- MnSc$_{2}$Se$_{2}$S$_{2}$ (No. 74), (121) slab: r²SCAN γ$_{surf}$ 0.7 J/m^2
- Sr5V3O13 (P63/m): r2SCAN+U calculated minimum vertical gap between the valence and conduction bands 1.93 eV